{"formula": "Dy-Ni-Al compound Dy₆Ni₁₆Al₇", "sg": "Fm3̄m", "xc": "r²SCAN", "energy above the lowest-energy combination of other phases [meV per atom]": 11}
{"formula": "sodium tin arsenide (NaSn₂As₂)", "sg": "R3̄m", "xc": "r2SCAN+rVV10", "energy above the lowest-energy combination of other phases [meV per atom]": -24, "DOS at E_F [per eV per atom]": 0.30}
{"formula": "potassium thallium tin oxide (KTlSn₂O₃)", "sg": "P2₁3", "xc": "r²SCAN", "remark": "with spin-orbit coupling", "energy above the lowest-energy combination of other phases [meV per atom]": 111}
{"formula": "BaLaGaTaN₃", "sg": "Cmcm", "xc": "r²SCAN", "energy above the lowest-energy combination of other phases [meV per atom]": 10, "DOS at E_F [per eV per atom]": 0.10}
{"formula": "lithium zirconium nitride (Li₃₁Zr₁₆N₃₁)", "sg": "Cm", "xc": "r²SCAN", "energy above the lowest-energy combination of other phases [meV per atom]": 37, "cohesion energy [eV/atom]": 4.97}
{"formula": "thorium magnesium silicide (ThMg₂Si₂)", "sg": "P3̄m1", "xc": "r²SCAN", "energy above the lowest-energy combination of other phases [meV per atom]": 27, "DOS at E_F [per eV per atom]": 0.00}
{"formula": "Sc₅Te₄Se₄", "sg": "C2/m", "xc": "r2SCAN+rVV10", "energy above the lowest-energy combination of other phases [meV per atom]": 90, "DOS at E_F [per eV per atom]": 0.11}
{"formula": "Zr₄Si₅Se", "sg": "Cmcm", "xc": "r²SCAN", "energy above the lowest-energy combination of other phases [meV per atom]": 9, "DOS at E_F [per eV per atom]": 0.27}
{"formula": "mercury platinum telluride (HgPt₄Te₃)", "sg": "P6₃/mmc", "xc": "r²SCAN", "remark": "with spin-orbit coupling", "energy above the lowest-energy combination of other phases [meV per atom]": 83}
{"formula": "Be6CdH12", "sg": "R-3", "xc": "r2SCAN+rVV10", "energy above the lowest-energy combination of other phases [meV per atom]": 78}
{"formula": "NaOH·H₂O", "sg": "Pbca", "xc": "r2SCAN+rVV10", "energy above the lowest-energy combination of other phases [meV per atom]": -13}
{"formula": "V-Fe-Co compound VFe₃Co₄", "sg": "R3̄m", "xc": "r²SCAN", "energy above the lowest-energy combination of other phases [meV per atom]": 32}